First-principles data

AlVNi2 (space group Fm-3m, no. 225), relaxed using the r2SCAN functional / LAK + Boltzmann transport with a constant mean free path (remark: the same calculation in r2SCAN missed its lab check; the lattice has imaginary phonons at 295 K in one or more functionals) / apparent carrier density from the size of the mean Hall coefficient at 295 K: 2.43 ×10²² cm⁻³ / Hall mobility at 295 K per nm of mean free path: 2.30 cm²/(V s)
clean W(110) vs. a-Si3N4, σ(NH2) = 4.3 nm⁻², σ(NH) = 4.3 nm⁻², initial uptake of MoF6 after the inhibitor bis(dimethylamino)dimethylsilane (100 Pa; a layer with a one-molecule gap in each cell wherever it stays), precursor supplied at 10 Pa / transition-state theory on r2SCAN+rVV10 (no better than guessing on published processes) (remark: this method missed its lab check on sticking probabilities; first steps on ideal surfaces, not a film's selectivity; one patch of a glass that a learned potential made; the slab has a lower form; this approach missed its lab check on selectivity; uptake on W(110) may be too high) / log10 of the uptake rate on W(110) over that on Si3N4 (250 °C): 0.2 / log10 of the uptake rate on W(110) over that on Si3N4 (400 °C): 1.0
alpha-quartz silica, complex formed by fluorine on the oxygen site and a fluorine interstitial defect, charge 0, C1 symmetry, atom: the defect's F with the shorter distance to its nearest Si, with 1 Si as neighbours / r²SCAN / on-site force constant (stiffest axis, with all other atoms held): 39.1 eV/Å² / on-site force constant (middle axis, with all other atoms held): 5.59 eV/Å² / on-site force constant (softest axis, with all other atoms held): 4.29 eV/Å²
α-alumina, iron on the aluminum site, charge 0, spin 5/2, about C3 symmetry, nucleus: Al with 6 O at 1.86 to 1.97 Å, 2.71 Å from the atom with the most spin / r2SCAN on HSE06 geometries (remark: the isotropic part lacks core polarization) / isotropic ²⁷Al hyperfine coupling a: -0.13 MHz / axial ²⁷Al hyperfine coupling b (A∥ = a + 2b): 0.89 MHz
amorphous InGaZnO4 (cooled at 270 K/ps), O atom (bonded to 2 Ga and 2 Zn; 3.88 Å from the defect) at an O vacancy (charge +2; the missing O was bonded to 2 In and 2 Zn; nearest metals In at 2.4 Å, Zn at 2.4 Å, In at 2.4 Å, Zn at 2.5 Å and Zn at 3.2 Å) / r²SCAN (remark: not checked against measurements; a learned potential made the glass; without the cell's charged background, about 0.2 eV higher per unit of positive charge; with the core hole its sign may differ) / initial-state O 1s binding-energy shift (relative to its element's mean in the defect-free film): 0.46 eV / initial-state O 1s binding-energy shift (relative to the same atom without the defect): 0.07 eV
elementary step CH2OH* → CH2* + OH* on Ti5Si3(0001) with mixed Si/Ti termination / RPBE//rev-vdW-DF2 (remark: its magnetic state may differ from rev-vdW-DF2's; the program warned about an electronic state) / activation barrier from the adsorbed reactant: 0.14 eV
isolated system of one neutral arsenic atom and one neutral platinum atom, lowest-lying state found, measured from the free-atom dissociation limit / scalar-relativistic r2SCAN (remark: not checked against measurements; lacks spin-orbit coupling, which matters here) / interaction energy (1.1 Å apart): 125.7 eV / interaction energy (1.2 Å apart): 77.02 eV / interaction energy (1.3 Å apart): 46.25 eV / interaction energy (1.4 Å apart): 26.88 eV / interaction energy (1.5 Å apart): 14.61 eV / interaction energy (1.6 Å apart): 6.853 eV
2H-aluminum nitride, zirconium on the aluminum site / HSE / distance from the Zr atom to its nearest neighbour, N (charge 0): 2.04 Å / displacement of the Zr atom from the lattice site (charge 0): 0.23 Å / distance from the Zr atom to its nearest neighbour, N (charge -1): 2.13 Å / displacement of the Zr atom from the lattice site (charge -1): 0.36 Å